DFT results

According to derived from r2SCAN, and from the RPA on the lowest face (on RPBE's orbitals, with r2SCAN's relaxation), TiTaMo (space group P3m1) has a Gb/γs with b the interatomic spacing and γs from the RPA of 6.1.
According to derived from r2SCAN, and from the RPA on the lowest face (on RPBE's orbitals, with r2SCAN's relaxation), MgPtIn (space group F-43m) has a Gb/γs with b the interatomic spacing and γs from the RPA of 7.1.
At the derived from r2SCAN, and from the RPA on the lowest face (on RPBE's orbitals, with r2SCAN's relaxation) level, ScVRu2 (space group P4/mmm, tetragonal) shows a Gb/γs with b the interatomic spacing and γs from the RPA of 10.2.
According to derived from r2SCAN, and from the RPA on the lowest face (on RPBE's orbitals, with r2SCAN's relaxation), CaYSi2 (space group Amm2, orthorhombic) has a Gb/γs with b the interatomic spacing and γs from the RPA of 16.3.